Relaxed structures from a DFT study of N on Si's site at the perfect 60° dislocation in Si (Fd-3m)

They can include metastable forms and reference structures, such as a clean host or a free molecule. Learned potentials proposed many of the starting structures, and made any amorphous part.

The defect in the dipole's cell (NSi575, net moment 1 μB), relaxed in r2SCAN:
576
Lattice="18.2425 -18.9558 -1.0481 21.6862 18.9558 0.6063 0 0 15.3992" pbc="T T T"
Si 23.84 -0.387 -0.175
Si 25.983 0.456 -0.179
Si 17.62 -2.774 -0.061
Si 19.812 -16.2 0.003
Si 22.101 -15.403 0.019
Si 22.264 -5.919 0.048
Si 15.469 -3.618 0.007
Si 22.115 -3.552 -0.034
Si 24.324 -2.725 -0.017
Si 15.467 -15.433 0.058
Si 15.633 -13.083 0.132
Si 22.27 -13.034 0.069
Si 17.839 -12.251 0.085
Si 24.545 -12.269 0.111
Si 17.888 -9.891 0.106
Si 24.594 -9.872 0.107
Si 20.1 -9.084 0.081
Si 13.474 -6.881 0.148
Si 20.052 -6.72 0.05
Si 26.846 -6.639 0.119
Si 15.619 -5.979 0.087
Si 29.103 -3.288 0.132
Si 11.299 -3.184 0.144
Si 13.486 -9.214 0.18
Si 26.85 -9.069 0.166
Si 29.098 -5.746 0.181
Si 11.273 -9.981 0.347
Si 31.54 -2.618 0.336
Si 10.894 -0.935 0.33
Si 32.227 -0.303 0.415
Si 9.127 -6.148 0.486
Si 38.789 -0.424 0.501
Si 34.501 0.403 0.496
Si 6.915 -6.796 0.607
Si 9.144 -3.862 0.589
Si 34.93 2.74 0.722
Si 4.992 -2.752 0.756
Si 32.915 6.635 0.9
Si 5.435 -0.415 0.967
Si 7.71 0.306 1.038
Si 1.141 0.412 0.968
Si 29.079 1.054 1.12
Si 8.399 2.617 1.132
Si 30.718 5.819 1.163
Si 28.6 9.852 1.154
Si 10.843 3.289 1.342
Si 10.841 5.744 1.295
Si 13.086 9.063 1.312
Si 26.396 9.137 1.321
Si 28.887 3.357 1.402
Si 17.678 5.911 1.434
Si 24.299 5.941 1.41
Si 13.094 6.635 1.359
Si 19.889 6.709 1.436
Si 26.439 6.821 1.36
Si 19.836 9.072 1.402
Si 15.342 9.865 1.371
Si 22.047 9.878 1.381
Si 22.095 12.237 1.394
Si 15.388 12.261 1.364
Si 17.664 13.022 1.407
Si 24.301 13.069 1.351
Si 24.457 15.419 1.416
Si 15.627 2.723 1.497
Si 22.326 2.751 1.547
Si 17.837 3.545 1.518
Si 24.478 3.59 1.49
N 30.513 4.083 1.475
Si 17.83 15.39 1.45
Si 20.116 16.188 1.468
Si 13.977 -0.462 1.675
Si 20.544 -0.412 1.729
Si 16.116 0.385 1.664
Si 22.72 0.409 1.738
Si 27.233 -0.207 1.761
Si 18.747 -15.398 1.94
Si 18.759 -3.568 1.88
Si 25.564 -3.461 1.938
Si 14.376 -2.814 1.926
Si 20.943 -2.758 1.868
Si 16.507 -16.237 1.957
Si 18.925 -13.038 1.999
Si 21.166 -12.235 1.995
Si 21.221 -9.865 2.005
Si 16.791 -9.095 2.034
Si 23.461 -9.07 2.021
Si 16.737 -6.744 2.012
Si 23.43 -6.685 1.984
Si 18.921 -5.927 1.966
Si 25.666 -5.856 2.019
Si 12.365 -3.914 2.046
Si 27.81 -2.547 1.988
Si 14.583 -12.249 2.064
Si 14.606 -9.92 2.097
Si 27.974 -9.918 2.109
Si 30.229 -6.612 2.13
Si 12.432 -6.198 2.124
Si 32.517 -5.871 2.236
Si 31.186 0.851 2.18
Si 10.227 -9.176 2.311
Si 32.639 -3.482 2.264
Si 34.987 -2.758 2.334
Si 10.23 -6.874 2.368
Si 35.493 -0.426 2.419
Si 37.764 0.38 2.444
Si 8.126 -2.956 2.549
Si 5.867 -5.972 2.557
Si 5.94 -3.644 2.649
Si 31.548 3.17 2.59
Si 33.836 3.677 2.589
Si 10.848 -0.903 2.776
Si 34.065 5.977 2.783
Si 2.187 -0.398 2.893
Si 4.477 0.402 2.935
Si 8.569 -0.673 2.959
Si 4.949 2.74 2.991
Si 29.695 6.848 3.023
Si 7.297 3.463 3.059
Si 7.418 5.856 3.092
Si 29.688 9.144 3.062
Si 9.708 6.6 3.196
Si 11.962 9.907 3.218
Si 25.306 9.939 3.237
Si 12.152 2.622 3.322
Si 14.287 5.876 3.306
Si 27.535 6.061 3.282
Si 16.521 6.692 3.346
Si 23.19 6.73 3.331
Si 16.481 9.073 3.306
Si 23.135 9.084 3.301
Si 18.721 9.86 3.326
Si 18.773 12.228 3.33
Si 25.343 12.264 3.263
Si 21.014 13.029 3.329
Si 25.574 2.812 3.43
Si 14.4 3.493 3.385
Si 27.663 3.735 3.371
Si 21.008 5.917 3.369
Si 21.189 15.389 3.382
Si 23.433 16.22 3.369
Si 12.691 0.302 3.503
Si 19.002 2.748 3.464
Si 21.186 3.559 3.453
Si 17.225 -0.424 3.632
Si 19.389 0.401 3.625
Si 23.934 -0.382 3.682
Si 26.099 0.507 3.691
Si 22.114 -3.549 3.813
Si 17.637 -2.767 3.795
Si 24.33 -2.729 3.834
Si 19.814 -16.197 3.851
Si 15.393 -15.429 3.856
Si 22.099 -15.397 3.868
Si 22.27 -13.03 3.918
Si 17.831 -12.255 3.931
Si 20.096 -9.085 3.927
Si 20.05 -6.719 3.895
Si 15.639 -5.958 3.943
Si 22.264 -5.918 3.894
Si 15.49 -3.603 3.852
Si 11.223 -3.005 3.856
Si 15.618 -13.079 3.967
Si 24.544 -12.265 3.957
Si 17.881 -9.893 3.951
Si 24.593 -9.87 3.954
Si 26.849 -9.067 4.012
Si 26.843 -6.638 3.965
Si 29.092 -5.743 4.022
Si 29.086 -3.283 3.965
Si 13.538 -9.184 4.057
Si 13.511 -6.874 4.052
Si 31.499 -2.579 4.144
Si 32.039 -0.215 4.145
Si 11.331 -9.903 4.206
Si 9.137 -6.105 4.322
Si 34.386 0.425 4.297
Si 9.138 -3.805 4.412
Si 38.802 -0.432 4.354
Si 6.921 -6.756 4.457
Si 34.816 2.757 4.489
Si 5.018 -2.754 4.623
Si 32.999 6.747 4.747
Si 1.131 0.417 4.811
Si 30.788 3.798 4.764
Si 5.536 -0.427 4.857
Si 30.782 6.096 4.904
Si 7.881 0.286 4.976
Si 8.433 2.623 4.993
Si 28.592 9.894 5.01
Si 10.848 5.748 5.149
Si 26.386 9.177 5.144
Si 10.86 3.297 5.201
Si 13.099 6.637 5.21
Si 26.408 6.869 5.16
Si 13.088 9.064 5.163
Si 15.344 9.863 5.222
Si 22.048 9.878 5.233
Si 22.098 12.239 5.247
Si 15.392 12.257 5.213
Si 24.308 13.065 5.213
Si 15.618 2.724 5.345
Si 28.703 3.012 5.347
Si 24.458 3.597 5.344
Si 17.675 5.907 5.286
Si 24.287 5.949 5.259
Si 19.888 6.706 5.29
Si 19.837 9.071 5.253
Si 17.666 13.017 5.257
Si 17.834 15.384 5.3
Si 24.473 15.419 5.28
Si 20.118 16.183 5.316
Si 22.312 2.757 5.392
Si 17.834 3.54 5.369
Si 13.846 -0.504 5.499
Si 16.013 0.376 5.5
Si 20.557 -0.411 5.559
Si 22.721 0.414 5.552
Si 18.764 -3.571 5.733
Si 20.947 -2.759 5.718
Si 27.246 -0.308 5.683
Si 16.459 -16.227 5.77
Si 18.718 -15.402 5.771
Si 18.916 -13.043 5.846
Si 21.159 -12.243 5.844
Si 23.416 -6.703 5.834
Si 18.931 -5.93 5.817
Si 12.294 -3.739 5.812
Si 25.544 -3.502 5.792
Si 14.381 -2.812 5.765
Si 27.79 -2.627 5.85
Si 14.586 -12.276 5.921
Si 21.212 -9.873 5.854
Si 16.798 -9.096 5.887
Si 23.452 -9.084 5.87
Si 16.747 -6.741 5.863
Si 12.387 -6.064 5.942
Si 25.651 -5.885 5.871
Si 14.626 -9.95 5.957
Si 27.974 -9.912 5.957
Si 30.228 -6.602 5.974
Si 32.513 -5.848 6.067
Si 32.631 -3.445 6.085
Si 10.237 -9.143 6.156
Si 10.221 -6.841 6.213
Si 34.982 -2.744 6.169
Si 35.45 -0.407 6.221
Si 31.361 0.667 6.199
Si 37.738 0.386 6.267
Si 5.882 -5.959 6.42
Si 8.189 -2.956 6.422
Si 29.086 0.902 6.403
Si 5.984 -3.63 6.518
Si 33.986 3.628 6.514
Si 31.805 2.942 6.612
Si 34.065 5.952 6.633
Si 2.168 -0.395 6.722
Si 4.44 0.409 6.747
Si 4.95 2.743 6.832
Si 8.772 -0.731 6.917
Si 7.298 3.478 6.899
Si 7.417 5.866 6.936
Si 29.7 6.86 6.855
Si 29.697 9.157 6.901
Si 9.707 6.607 7.044
Si 27.495 6.184 7.081
Si 11.962 9.914 7.065
Si 25.321 9.918 7.101
Si 25.36 12.253 7.122
Si 12.157 2.592 7.183
Si 14.4 3.483 7.241
Si 27.563 3.903 7.161
Si 14.284 5.869 7.159
Si 21.013 5.916 7.223
Si 16.519 6.685 7.197
Si 23.194 6.734 7.187
Si 16.481 9.065 7.154
Si 23.139 9.087 7.155
Si 18.719 9.856 7.177
Si 18.771 12.224 7.18
Si 21.011 13.024 7.18
Si 21.183 15.385 7.231
Si 23.42 16.224 7.211
Si 19.005 2.748 7.317
Si 25.557 2.799 7.275
Si 21.189 3.556 7.31
Si 17.225 -0.419 7.448
Si 12.755 0.277 7.429
Si 23.824 -0.399 7.521
Si 19.402 0.4 7.456
Si 25.961 0.448 7.514
Si 17.63 -2.762 7.639
Si 19.804 -16.2 7.687
Si 15.476 -15.434 7.746
Si 22.096 -15.404 7.71
Si 20.048 -6.723 7.749
Si 22.26 -5.925 7.747
Si 15.48 -3.598 7.708
Si 22.108 -3.559 7.665
Si 24.316 -2.737 7.683
Si 15.63 -13.083 7.829
Si 22.267 -13.036 7.767
Si 17.836 -12.251 7.784
Si 24.543 -12.272 7.809
Si 17.887 -9.892 7.805
Si 24.59 -9.876 7.805
Si 20.098 -9.087 7.78
Si 13.5 -6.834 7.847
Si 26.841 -6.647 7.817
Si 15.642 -5.951 7.787
Si 29.094 -3.3 7.829
Si 11.3 -3.181 7.845
Si 13.538 -9.152 7.877
Si 26.847 -9.074 7.864
Si 29.094 -5.755 7.878
Si 11.339 -9.882 8.049
Si 31.537 -2.633 8.026
Si 10.895 -0.933 8.034
Si 32.227 -0.326 8.11
Si 9.128 -6.145 8.19
Si 38.788 -0.423 8.193
Si 34.501 0.396 8.196
Si 6.913 -6.785 8.318
Si 9.145 -3.859 8.291
Si 34.945 2.731 8.401
Si 4.995 -2.76 8.466
Si 30.784 3.847 8.559
Si 33.02 6.768 8.586
Si 5.436 -0.421 8.671
Si 7.71 0.304 8.739
Si 1.139 0.412 8.663
Si 30.807 6.128 8.729
Si 29.042 0.92 8.844
Si 8.398 2.616 8.832
Si 28.596 9.866 8.867
Si 10.843 3.289 9.041
Si 10.841 5.744 8.994
Si 13.086 9.063 9.009
Si 26.394 9.142 9.022
Si 15.388 12.262 9.048
Si 28.641 3.168 9.054
Si 17.678 5.912 9.137
Si 24.295 5.938 9.111
Si 13.094 6.636 9.058
Si 19.889 6.708 9.14
Si 26.434 6.826 9.055
Si 19.837 9.072 9.104
Si 15.342 9.866 9.063
Si 22.048 9.877 9.086
Si 22.096 12.237 9.097
Si 17.663 13.023 9.101
Si 24.302 13.071 9.054
Si 17.829 15.392 9.142
Si 24.457 15.421 9.117
Si 15.634 2.725 9.201
Si 17.846 3.546 9.225
Si 24.464 3.586 9.198
Si 20.115 16.189 9.163
Si 22.316 2.75 9.256
Si 13.979 -0.459 9.377
Si 20.543 -0.413 9.43
Si 16.119 0.387 9.366
Si 22.72 0.407 9.44
Si 27.186 -0.291 9.458
Si 16.526 -16.243 9.643
Si 18.757 -15.401 9.632
Si 18.759 -3.569 9.581
Si 25.544 -3.497 9.639
Si 14.379 -2.811 9.628
Si 20.943 -2.761 9.569
Si 18.921 -13.04 9.699
Si 21.162 -12.24 9.694
Si 21.215 -9.871 9.705
Si 16.793 -9.1 9.736
Si 23.454 -9.081 9.721
Si 16.737 -6.746 9.713
Si 23.419 -6.701 9.684
Si 18.922 -5.93 9.667
Si 25.653 -5.883 9.719
Si 12.367 -3.911 9.749
Si 27.785 -2.607 9.691
Si 14.572 -12.265 9.765
Si 14.609 -9.928 9.797
Si 27.972 -9.922 9.808
Si 30.227 -6.62 9.827
Si 12.436 -6.194 9.826
Si 32.521 -5.892 9.925
Si 32.644 -3.512 9.949
Si 31.17 0.702 9.934
Si 10.236 -9.169 10.015
Si 34.987 -2.768 10.03
Si 10.231 -6.869 10.073
Si 35.501 -0.438 10.115
Si 37.769 0.377 10.14
Si 5.874 -5.989 10.279
Si 8.126 -2.957 10.252
Si 33.956 3.611 10.346
Si 5.944 -3.656 10.361
Si 31.757 2.926 10.399
Si 10.847 -0.905 10.481
Si 34.054 5.94 10.477
Si 2.184 -0.396 10.591
Si 4.474 0.402 10.634
Si 8.569 -0.675 10.661
Si 4.942 2.741 10.687
Si 29.72 6.82 10.712
Si 7.293 3.463 10.756
Si 7.416 5.855 10.79
Si 29.699 9.121 10.76
Si 9.706 6.598 10.895
Si 11.96 9.902 10.916
Si 25.308 9.943 10.938
Si 12.151 2.622 11.023
Si 14.286 5.877 11.006
Si 27.55 6.054 10.956
Si 16.52 6.694 11.045
Si 23.193 6.725 11.035
Si 16.479 9.076 11.003
Si 23.14 9.081 11.006
Si 18.719 9.862 11.025
Si 18.77 12.231 11.028
Si 25.343 12.265 10.965
Si 21.011 13.031 11.029
Si 25.575 2.8 11.138
Si 14.4 3.493 11.086
Si 27.658 3.731 11.09
Si 21.01 5.916 11.072
Si 21.186 15.392 11.081
Si 23.431 16.222 11.069
Si 12.691 0.301 11.204
Si 19.016 2.749 11.177
Si 21.206 3.559 11.174
Si 17.228 -0.424 11.334
Si 19.392 0.4 11.329
Si 23.933 -0.388 11.386
Si 26.101 0.49 11.391
Si 22.112 -3.553 11.515
Si 17.638 -2.768 11.497
Si 24.328 -2.737 11.536
Si 19.814 -16.197 11.552
Si 15.476 -15.437 11.574
Si 22.098 -15.397 11.567
Si 22.268 -13.03 11.617
Si 17.831 -12.254 11.634
Si 20.096 -9.087 11.629
Si 20.049 -6.721 11.597
Si 15.639 -5.961 11.644
Si 22.263 -5.921 11.596
Si 15.491 -3.605 11.554
Si 11.221 -3.008 11.56
Si 15.619 -13.083 11.672
Si 24.542 -12.268 11.656
Si 17.882 -9.894 11.656
Si 24.59 -9.875 11.654
Si 26.846 -9.076 11.713
Si 26.837 -6.651 11.666
Si 29.087 -5.765 11.724
Si 29.078 -3.317 11.668
Si 13.541 -9.19 11.757
Si 13.512 -6.879 11.753
Si 31.505 -2.675 11.85
Si 32.063 -0.358 11.845
Si 11.336 -9.916 11.905
Si 9.137 -6.11 12.028
Si 34.399 0.393 12
Si 9.136 -3.809 12.115
Si 38.803 -0.431 12.055
Si 6.936 -6.804 12.174
Si 34.939 2.715 12.219
Si 5.016 -2.752 12.324
Si 30.827 3.77 12.404
Si 33.012 6.732 12.444
Si 1.131 0.418 12.511
Si 5.533 -0.425 12.557
Si 30.806 6.057 12.596
Si 7.878 0.286 12.676
Si 8.429 2.624 12.691
Si 28.623 9.828 12.74
Si 10.846 5.748 12.849
Si 26.419 6.871 12.835
Si 26.394 9.175 12.838
Si 10.856 3.297 12.899
Si 13.097 6.637 12.91
Si 13.087 9.063 12.863
Si 15.343 9.862 12.922
Si 22.047 9.879 12.933
Si 22.096 12.24 12.947
Si 15.391 12.255 12.915
Si 24.306 13.065 12.914
Si 15.616 2.722 13.045
Si 28.755 3.01 13.038
Si 17.674 5.909 12.986
Si 24.303 5.941 12.957
Si 19.887 6.706 12.991
Si 19.835 9.072 12.953
Si 17.665 13.016 12.957
Si 17.833 15.382 13
Si 24.471 15.42 12.98
Si 20.115 16.185 13.016
Si 22.356 2.76 13.116
Si 17.832 3.54 13.071
Si 24.52 3.592 13.082
Si 13.845 -0.508 13.199
Si 16.011 0.372 13.2
Si 20.561 -0.411 13.262
Si 22.728 0.412 13.258
Si 18.764 -3.573 13.434
Si 20.948 -2.759 13.42
Si 27.26 -0.306 13.385
Si 16.494 -16.232 13.499
Si 18.74 -15.403 13.488
Si 18.921 -13.042 13.548
Si 21.162 -12.241 13.545
Si 23.418 -6.701 13.535
Si 18.928 -5.932 13.519
Si 12.291 -3.752 13.513
Si 25.548 -3.5 13.493
Si 14.376 -2.82 13.465
Si 14.574 -12.288 13.627
Si 21.215 -9.872 13.555
Si 16.791 -9.103 13.59
Si 23.455 -9.083 13.571
Si 16.743 -6.748 13.564
Si 12.382 -6.08 13.644
Si 25.654 -5.885 13.572
Si 27.796 -2.627 13.55
Si 14.617 -9.963 13.661
Si 27.973 -9.914 13.659
Si 30.228 -6.608 13.679
Si 32.517 -5.865 13.781
Si 32.637 -3.473 13.805
Si 31.376 0.583 13.85
Si 10.233 -9.166 13.855
Si 10.217 -6.86 13.915
Si 34.984 -2.754 13.876
Si 35.46 -0.417 13.929
Si 37.747 0.385 13.973
Si 5.884 -5.967 14.114
Si 8.187 -2.955 14.122
Si 29.111 0.908 14.09
Si 31.926 2.809 14.122
Si 5.984 -3.635 14.213
Si 34.046 3.61 14.198
Si 34.051 5.928 14.342
Si 2.166 -0.393 14.424
Si 4.437 0.414 14.445
Si 4.947 2.746 14.533
Si 8.77 -0.73 14.616
Si 7.296 3.479 14.599
Si 7.416 5.866 14.637
Si 29.744 6.704 14.617
Si 29.731 9.04 14.639
Si 9.707 6.606 14.745
Si 27.488 6.204 14.762
Si 11.962 9.911 14.768
Si 25.325 9.911 14.797
Si 25.361 12.248 14.819
Si 12.153 2.591 14.881
Si 14.395 3.482 14.939
Si 27.703 3.945 14.893
Si 14.282 5.869 14.858
Si 21.017 5.914 14.92
Si 16.517 6.687 14.897
Si 23.201 6.731 14.882
Si 16.479 9.068 14.856
Si 23.141 9.085 14.851
Si 18.717 9.857 14.876
Si 18.769 12.225 14.881
Si 21.008 13.026 14.879
Si 21.18 15.387 14.931
Si 23.417 16.225 14.912
Si 19.004 2.744 15.015
Si 25.675 2.814 15.02
Si 21.191 3.553 15.009
Si 17.22 -0.428 15.147
Si 12.754 0.276 15.127
Si 19.398 0.394 15.156
